Calculated properties

DFT-r2SCAN gives Pd2RhO4 in C2/m an average volume of palladium atoms by Bader partitioning of 13.3 Å³, an average volume of rhodium atoms by Bader partitioning of 11.1 Å³ and an average volume of oxygen atoms by Bader partitioning of 10.0 Å³. DFT-r2SCAN gives Y₂NiPdAl₄ intermetallic in #38 a mean Bader charge on yttrium atoms of 1.61 e, a mean Bader charge on nickel atoms of -3.00 e, a mean Bader charge on palladium atoms of -3.38 e and a mean Bader charge on aluminum atoms of 0.79 e. DFT-r2SCAN predicts that KCuCrSe2S in P21/m has a per-atom electron population of the occupied Se(4p) states of 4.8, a centroid of the occupied Se 4p PDOS (E_F = 0) of -2.74 eV, a per-atom electron population of the occupied S(3p) states of 4.7 and a centroid of the occupied S 3p PDOS (E_F = 0) of -2.78 eV. r2SCAN + spin-orbit coupling predicts that Li2SiF6 in P321 has a r²SCAN energy gap with spin-orbit interaction of 9.58 eV. DFT-r2SCAN gives calcium magnesium indium nitride (Ca₂MgInN) in #123 a shortest Mg–N distance of 2.13 Å, a shortest Ca–N distance of 2.50 Å and a shortest Ca–In distance of 3.29 Å. r2SCAN+rVV10 predicts that Cd2CP2O6Cl2·5H2O in P-1 has a band gap pressure coefficient of 49.5 meV/GPa, a computed bandgap volume deformation potential α_V of -1.37 eV, a computed direct-gap volume deformation potential a_V of -1.99 eV and a bulk modulus of 27.7 GPa. DFT-r2SCAN gives Mg₃PdCu₂ intermetallic in #164 an average volume of magnesium atoms by Bader partitioning of 5.7 Å³, an average volume of palladium atoms by Bader partitioning of 28.9 Å³ and an average volume of copper atoms by Bader partitioning of 23.2 Å³. r2SCAN+rVV10 predicts that potassium manganese tin telluride (K₂MnSnTe₄) in #121 has a per-atom electron population of the occupied Sn(5p) states of 2.3, a per-atom electron population of the occupied Te(5s) states of 1.8, a mean energy of the filled tellurium 5s states measured from the valence band edge of -10.36 eV, a per-atom electron population of the occupied Te(5p) states of 4.7 and a mean energy of the filled tellurium 5p states measured from the valence band edge of -1.71 eV. DFT-r2SCAN predicts that yttrium palladium germanide (Y₃PdGe₃) in #12 (remark: metallic, and in good metals electrons carry most of the heat) has a K/μ of 1.62, a P-wave velocity V_P of 5.09 km s⁻¹, a transverse sound velocity of 2.96 km s⁻¹, an average sound velocity of 3.29 km s⁻¹, a characteristic Debye temperature Θ of 352 K and a minimum lattice contribution to the thermal conductivity of 0.80 W/m·K. r2SCAN + spin-orbit coupling gives francium thallium scandium bromide (Fr₂TlScBr₆) in #225 a spin-orbit-induced spin splitting in the valence band of 0.00 meV, a valence-band spin-splitting strength α_v of 0.00 eV Å, a CB spin splitting of 0.00 meV and a SOC-induced spin-splitting parameter α (conduction band) of 0.00 eV Å. r2SCAN+rVV10 predicts that C₁₀H₁₁BrO₂ in #4 has a shortest C–H distance of 1.09 Å, a shortest C–O distance of 1.22 Å, a shortest C–C bond length of 1.34 Å and a shortest C–Br distance of 1.88 Å. DFT-r2SCAN gives MgPt₂ intermetallic in #12 a reflectance at 450 nm of 56 %, a reflectance at 550 nm of 56 %, a reflectance at 633 nm of 58 % and a reflectance at 650 nm of 59 %. DFT-r2SCAN gives CaGa₆ intermetallic in #123 a Ca-site V_zz of -0.36 ×10²¹ V/m², an asymmetry parameter η of the Ca EFG tensor of 0.00, a magnitude of the Ca quadrupole coupling constant of 0.355 MHz and a Ca NQR frequency ν_NQR (highest line) of 0.076 MHz. DFT-r2SCAN gives LaPt₁₀Bi intermetallic in #47 a CIELAB lightness of 82, an a* value of 1, a CIELAB b* (+ yellow, − blue) of 2 and a C* of 2. DFT-r2SCAN gives barium calcium zinc silicide (BaCa₂Zn₂Si₂) in #166 a wavelength at the reflectance minimum of 730 nm and a R at the reflectance dip of 34 %. DFT-r2SCAN gives TaRu₂ intermetallic in #65 an atomic volume of 14.9 A^3/atom. r2SCAN+rVV10 gives AlCuIBr₃ in #1 an atomic volume of 29.9 A^3/atom. DFT-r2SCAN gives Pd5SiBi in P4/mmm a ratio of absorption cross-section to particle volume for a small sphere suspended in water at wavelengths of 400 to 700 nm of 16 μm²/μm³ and a ratio of absorption cross-section to particle volume for a small sphere suspended in water at wavelengths of 700 to 1350 nm of 4.5 μm²/μm³. r2SCAN + spin-orbit coupling predicts that La₃LiB₂O₈ in #164 has a spin-orbit-induced spin splitting in the valence band of 0.00 meV, a valence-band spin-splitting strength α_v of 0.00 eV Å, a CB spin splitting of 0.00 meV and a SOC-induced spin-splitting parameter α (conduction band) of 0.00 eV Å. DFT-r2SCAN gives magnesium aluminum silicide (Mg₂AlSi) in #11 an average volume of magnesium atoms by Bader partitioning of 6.9 Å³, an average volume of aluminum atoms by Bader partitioning of 23.2 Å³ and an average volume of silicon atoms by Bader partitioning of 39.0 Å³. r2SCAN+U shifted to the HSE06 gap predicts that Rb2TlNi2F7 in I4/mmm has a direct-transition absorption onset at α = 1 × 10⁴ cm⁻¹ of 5.04 eV, a computed absorption onset relative to the band gap of 0.00 eV, a direct-transition absorption onset at α = 10 × 10⁴ cm⁻¹ of 6.31 eV, an α_direct at λ = 589 nm of 0.00 per μm and a limiting efficiency of a 0.5-micrometre-thick solar cell based on the direct absorption spectrum of 0.0 %. DFT-r2SCAN predicts that zirconium indium antimonide (ZrIn₂Sb) in #99 has an average volume of zirconium atoms by Bader partitioning of 17.4 Å³, an average volume of indium atoms by Bader partitioning of 24.1 Å³ and an average volume of antimony atoms by Bader partitioning of 29.4 Å³. DFT-r2SCAN predicts that Ba₃SiN₃H in #64 has a Si-site V_zz of -2.07 ×10²¹ V/m², an asymmetry parameter η of the Si EFG tensor of 0.63, a H-site V_zz of -0.062 ×10²¹ V/m², an asymmetry parameter η of the H EFG tensor of 0.87, a magnitude of the H quadrupole coupling constant of 0.0043 MHz and a H NQR frequency ν_NQR (highest line) of 0.0041 MHz. r2SCAN+rVV10 predicts that rubidium calcium tin chloride (Rb₃CaSn₂Cl₉) in #164 has a shortest Ca–Cl distance of 2.67 Å, a shortest Sn–Cl distance of 2.74 Å and a shortest Rb–Cl distance of 3.75 Å.